Calculated properties

We ran r2SCAN+rVV10 on the removal of one surface atom as InF3(g) on fluorinated bixbyite In2O3(111), with 3.4 bridging F per nm², after replacing 1.7 O per nm² by 2 F each (1.78 nm² cell) (remark: not checked against measurements; an upper bound) and found that its energy required for removal at the least strongly held site found, any ligands being taken from the surface is 5.93 eV.

When an O atom (of a hydroxyl; neighbours Zn at 1.93 Å (which has 4 O), Ga at 1.96 Å (6 O); H at 0.992 Å; 0.99 Å from the defect) at interstitial H (charge -1; as a hydroxyl; nearest metals Zn at 2.2 Å, Ga at 2.2 Å, Ga at 2.6 Å, Zn at 2.8 Å and In at 3.1 Å) in non-crystalline InGaZnO₄ is calculated with DFT-r2SCAN (remark: not checked against measurements; a learned potential made the glass; metals trap two of the electrons, and in HSE06 such forms are almost never as stable as charge +1; includes a lasting rearrangement of the glass; without the cell's charged background, about 0.2 eV higher per unit of positive charge; with the core hole its sign may differ), the O 1s binding energy shift without final-state effects, relative to the O average in the defect-free film is 0.04 eV and the initial-state chemical shift of the O 1s XPS binding energy from the same atom's defect-free value is 0.08 eV.

We ran scalar-relativistic MP2 on an isolated pair of neutral Os and Pt atoms (lowest electronic state found, head-on collision, by centre-of-mass energy) (remark: not checked against measurements; lacks spin-orbit coupling, which matters here) and found that its r_min at 30 eV is 1.454 Å, its r_min at 100 eV is 1.228 Å and its r_min at 300 eV is 1.008 Å.

When a free-standing (011) film of 8 cation layers cut from monoclinic (P21/c) HfO2 (with 1 × (O added as a peroxide) on each face per 37 Å² cell) is calculated with r2SCAN+rVV10 (remark: not checked against measurements), the interlayer spacing between cation layers 1 and 2 (numbered from the surface, averaged over both faces) is 1.325 Å, the interlayer spacing between cation layers 2 and 3 (numbered from the surface, averaged over both faces) is 2.222 Å, the interlayer spacing between cation layers 3 and 4 (numbered from the surface, averaged over both faces) is 1.499 Å and the interlayer spacing between cation layers 4 and 5 (numbered from the surface, averaged over both faces) is 2.156 Å.

We ran PBEsol + defect scattering theory on chlorine displaced off-center from the zirconium lattice site in cubic Al1 Zr3 (Pm-3m, cubic) (remark: not checked against measurements) and found that its dρ_0/dc (c → 0) is 39.1 μΩ cm per at.%.

We ran RPBE on r2SCAN+rVV10 geometries on a shorted capacitor of polar (Pca21) Hf0.5Zr0.5O2 (001) between SrO-ended SrVO3(001) electrodes (8 cation planes thick, ordered alloy, cubic perovskite SrVO3 strained to fit the film, abrupt single-domain model, polarization counted from cubic fluorite) (remark: not checked against measurements; the electrode is strained by up to 6.8%; sensitive to spin) and found that its out-of-plane internal field E_int in the film (positive if parallel to the polarization) is 2.1 MV/cm.

When the Al_Si–O_Ni pair with O off-center in orthorhombic Ni1 Si1 (Pnma, orthorhombic) (MnP-type, supercell with 96 lattice sites) is calculated with DFT-r2SCAN, the Al–O separation in the most stable configuration found is 1.85 Å.

When heavily tellurium-doped 3C-SiC (F-43m) with 0.926% silicon-site substitution (4.5×10²⁰ cm⁻³) (periodic arrangement of neutral dopant atoms, cell size and shape as in the undoped r2SCAN bulk) is calculated with DFT-r2SCAN (remark: the same calculation in HSE06 missed its lab check), the optical effective mass change with SOC relative to the value without SOC (undoped host, rigid bands, equal electron count) is 0.0 %.

When an O atom (bonded to 1 Si at 1.61 Å and 2 Hf at 2.25 to 2.31 Å; 4.6 Å from the defect's centre; 0.2 Å into the monoclinic HfO2 from the interface) at an O vacancy with 2 La in place of 2 Hf beside it (charge -1; spin moment 1 μB; 0.9 Å into the monoclinic HfO2 from the interface) in a stack of monoclinic HfO2(001) on amorphous SiO2 is calculated with PBEsol ΔSCF on HSE06 geometries (remark: atoms' shifts narrowly missed their lab check; one small model of the interface; the mean of any spin-split line; includes a wider rearrangement of the stack), the O 1s binding energy shift with respect to the average peak position within the monoclinic HfO₂ without the defect is 0.30 eV.

When Ru(C₆H₆) adsorbed on the Ru(0001) surface is calculated with optB88-vdW//rev-vdW-DF2 (remark: the same calculation in rev-vdW-DF2 missed its lab check), the formation energy E_f with respect to solid ruthenium and gaseous CH₄ and H₂ is 5.59 eV.

When the reaction LaCl2* + F* + HCl(g) → LaCl3* + HF(g) at a top La atom (originally bonded to 9 F) on (0001) LaF₃ (in-plane supercell area: 1.33 nm2) is calculated with r2SCAN+rVV10 (remark: not checked against measurements), the reaction energy for uptake of the ligand is -0.12 eV.

We ran r2SCAN+rVV10 on polar orthorhombic (Pca21) Hf₀.₅Zr₀.₅O₂ with Ge on 6.25% of the cation sites (coherent with the (111) plane of the polar phase at 0% biaxial strain, in its own most stable orientation, one SQS supercell (Hf₁₅Zr₁₅Ge₂O₆₄)) and found that its effective number of nearest neighbors of O is 3.2 and its mean bond length at O sites is 2.109 Å.

When the reaction [C2H3O2]* + Hf(NMe2)4 → NMe2* + [C2H3O2]Hf(NMe2)3* (Hf(NMe2)4 = tetrakis(dimethylamido)hafnium) at a full inhibitor layer of acetic acid (bound by AcOH + OH* → C2H3O2* + H2O; 4.1 per nm²) on a-TiO₂ slab with 4.1 surface OH per nm² (1.46 nm² periodic slab model) is calculated with r2SCAN+rVV10 (remark: not checked against measurements; a higher saddle may lie on the way; an unconfirmed saddle; one patch of a glass that a learned potential made), the transition-state energy relative to the separated reactants is -0.35 eV and the activation barrier from the adsorbed state is 0.60 eV.

We ran DFT-r2SCAN on the [1-10]-tilt symmetric (338) grain boundary in WSi₂ (C11b structure) (remark: not checked against measurements; a lower structure may exist) and found that its grain boundary energy is 2.342 J m-2 and its ΔV/A is 0.40 Å.

We ran r2SCAN-D4/SMD//B3LYP-D4 on aqueous-phase scission of the silicon–germanium bond in Si(GeH₃)₃-GeH₃ (a molecular model for SiGe) by HF (3 additional explicit water molecules, 1 M etchant, associative mechanism) (remark: this method missed its lab check; no saddle was found, so a constrained structure stands in for it) and found that its relative free energy of TS2 at 25 °C (Si-Ge cleavage, separated reactants taken as zero) is 125.3 kJ/mol.

When an O atom (neighbours Zn at 1.92 Å (which has 4 O), Zn at 1.95 Å (4 O), In at 2.20 Å (5 O), In at 2.28 Å (5 O); 2.63 Å from the defect) at an O vacancy holding two H (charge +1; as two H on metals; the missing O was bonded to 1 In, 1 Ga and 2 Zn; nearest metals In at 1.8 Å, Zn at 2.2 Å, Zn at 2.2 Å, Ga at 2.3 Å and Zn at 3.5 Å) in amorphous In-Ga-Zn oxide (In:Ga:Zn = 2:1:1) is calculated with LAK on r2SCAN geometries (remark: a learned potential made the glass; the structure isn't a minimum in HSE06; this form is never the stable one in HSE06), the ¹⁷O isotropic hyperfine coupling constant is -19.6 MHz, the smallest-magnitude ¹⁷O A-tensor principal component is -6.5 MHz, the ¹⁷O hyperfine principal value (intermediate in magnitude) is -6.7 MHz and the ¹⁷O hyperfine principal value (largest in magnitude) is -45.7 MHz.

We ran CCSD(T)//ωB97X-D3(BJ) on gaseous Mg(allyl)2 (name: bis(allyl)magnesium) (remark: not checked against measurements) and found that its first vertical ionization energy is 7.71 eV, its ionization energy (adiabatic) is 7.25 eV, its adiabatic electron affinity (rearranged anion) is 0.36 eV and its vertical detachment energy of the rearranged anion is 1.10 eV.

When orthorhombic In1 Lu1 Rh1 (Pnma, orthorhombic) (after r2SCAN structural relaxation, unit cell with b < a < c) is calculated with DFT-r2SCAN, the (ρ₀λ)_a, constant mean free path is 18.0 ×10⁻¹⁶ Ω m², the ρ₀λ product along b (constant mean free path approximation) is 11.2 ×10⁻¹⁶ Ω m², the ρ₀λ product along c (constant mean free path approximation) is 38.1 ×10⁻¹⁶ Ω m² and the constant-mean-free-path ρλ (harmonic mean over the three principal axes) is 17.6 ×10⁻¹⁶ Ω m².

When an isolated pair of neutral Co and As atoms (lowest electronic state found, spin-unrestricted) is calculated with scalar-relativistic LDA (remark: unlike r2SCAN's), the net unpaired electron count at an internuclear distance of 0.4 Å is 0.00, the net unpaired electron count at an internuclear distance of 0.45 Å is 0.00, the net unpaired electron count at an internuclear distance of 1.2 Å is 0.00, the net unpaired electron count at an internuclear distance of 1.6 Å is 0.00, the net unpaired electron count at an internuclear distance of 1.8 Å is 0.00 and the net unpaired electron count at an internuclear distance of 2 Å is 2.

When the reaction Si(SiH₃)F₃(g) → Si(SiH₃)F₂(g) + F(g) is calculated with CCSD(T)//ωB97X-D3(BJ) (remark: not checked against measurements), the BDE(0 K) is 6.91 eV.

When the reaction RuCl(CO)* → Ru(CO)* + Cl* on Ru/Si-terminated CsCl-type RuSi(110) is calculated with r2SCAN+rVV10//rev-vdW-DF2 (remark: the same calculation in rev-vdW-DF2 missed its lab check), the forward barrier E_a,fwd, referenced to the adsorbed reactant is 0.99 eV.

When polar orthorhombic (Pca21) HfO2 with Ce on 12.5% of the cation sites, with the dopants filling adjacent cation planes in turn, normal to the polar phase's a axis (stress-free, Hf28Ce4O64 cell, uniform polarization reversal through the tetragonal structure) is calculated with DFT-r2SCAN (remark: not checked against measurements; the tetragonal structure is no minimum here, so the path may pass by others), the ferroelectric switching energy barrier is 63.0 meV per formula unit, the energy of the polarization-reversed state with respect to the starting state, for a fixed dopant arrangement is -0.1 meV per formula unit and the P_sp (half the switching charge along c) is 48.7 μC/cm2.

We ran DFT-PBEsol on wurtzite AlN with In on 8.33% of the cation sites, with the dopants filling whole columns along c (stress-free, Al44In4N48 cell) (remark: the same calculation in r2SCAN+rVV10 missed its lab check) and found that its square of the thickness-mode electromechanical coupling factor k_t is 6.6 %.

We ran DFT-r2SCAN on C on Si's site next to P on Si's site in β-Si3N4 (P63/m) (charge -1, C1 symmetry, local vibrational mode: the 4th highest of 5, in a phonon gap) and found that its mode KE fraction on one nearby N is 0.03 and its fraction of the mode's kinetic energy localized on the defect's C atom is 0.02.

We ran r2SCAN-D4//ωB97X-D3(BJ) on the gas-phase dissociative ionization e⁻ + SiMe2(vinyl) → SiMe(vinyl)⁺ + CH3 + 2 e⁻ (remark: not checked against measurements) and found that its thermochemical reaction threshold ΔE(0 K) is 10.20 eV.

When the reaction Rh(Me-amd)(CO)2* → Rh(CO)2* + Me-amd* on Al/Rh-terminated RhAl(110) (Me-amd: N,N'-dimethylacetamidinate) is calculated with harmonic transition-state theory on rev-vdW-DF2 (remark: this method missed its lab check on barriers), the log₁₀ of the forward rate constant k_f (s⁻¹) at 200 °C is 12.2, the log₁₀ of the forward rate constant k_f (s⁻¹) at 300 °C is 12.4, the log₁₀ of the forward rate constant k_f (s⁻¹) at 400 °C is 12.4, the log10 of the reverse reaction rate per site in s⁻¹ at unit coverages and 300 °C is 5.3 and the log10 of the probability of reaction per surface impingement from the gas at 300 °C is 0.0.

We ran PBE0-D3(BJ)//ωB97X-D3(BJ) on the gas-phase dissociative electron attachment e⁻ + tBu-amd → (CH3)2CNC(CH3)NC(CH3)3 + CH3⁻ (parent molecule: the neutral radical of the N,N'-di-tert-butylacetamidinato ligand) (remark: not checked against measurements) and found that its thermochemical reaction threshold ΔE(0 K) is 0.86 eV.

When a near-interface V_O at Si(001)/SiO₂, interface model 3 (at a depth of 5.6 Å in amorphous SiO₂ from interface 1, 2-fold coordinated by Si) is calculated with DFT-HSE06 (remark: one site in one model; a metastable level; not converged with the cell's size; this method missed its lab check), the E(+2/+1) − E_V, with E_V of Si is 0.08 eV, the distance of the (+2/+1) trap level below E_C of Si is 1.05 eV, the +2/+1 CTL referenced to the VBM of amorphous SiO₂ is 3.85 eV and the (+2/+1) charge transition level below the CBM of amorphous SiO₂ is 3.62 eV.

When a C(As) center in alpha-As₂Se₃ (occupying the 4e lattice site, which has 3 selenium nearest neighbours at 2.42 Å on average, grown to best favour this defect, with carbon and arsenic chemical potentials of 0 eV and -0.34 eV measured from their elemental values) is calculated with r2SCAN+rVV10 with HSE06 band edges (remark: not checked against measurements), the formation energy (charge +1, Fermi level at VBM) is 2.26 eV, the formation energy (charge 0, Fermi level at VBM) is 2.82 eV, the formation energy (charge -1, Fermi level at VBM) is 4.22 eV and the defect formation energy at mid-gap is 2.82 eV.

When an O atom (bonded to 3 Hf at 2.01 to 2.14 Å; 5.0 Å into the amorphous HfO2 from the electrode's outer plane) in a stack of amorphous HfO2 between Ru(0001) electrodes is calculated with r2SCAN ΔSCF (remark: atoms' shifts narrowly missed their lab check; one small model of the interface; the stack has a lower, rebuilt form; the shift's zero is unsure by a few tenths of an eV), the O 1s XPS chemical shift referenced to the average binding energy of amorphous HfO₂ sites 3 to 5.5 Å from the metal is 0.03 eV.

When the band of the Ge-Cl stretch of Cl bonded to Ge (one mode per cell) at the reacting site before the step Cl* + H* → HCl(g) (at the two atoms of one dimer (Ge-Cl and Ge-H)) on (001)-oriented silicon (2×1 surface, bare apart from the active site) (slab model with a cell area of 2.4 nm²) is calculated with r2SCAN+rVV10, the average length of the stretching bonds is 2.186 Å and the longitudinal interatomic force constant (Cartesian IFC) of the bond is 11.5 eV/Å².

When one H atom captured by the N monovacancy in hexagonal N1 V1 (P-6m2, hexagonal) is calculated with DFT-r2SCAN (remark: not checked against measurements), the log10 of the vacancy concentration per host atom required to trap 50% of the H at 100 °C is -15.0, the log10 of the vacancy concentration per host atom required to trap 50% of the H at 400 °C is -8.5 and the log10 of the vacancy concentration per host atom required to trap 50% of the H at 800 °C is -5.6.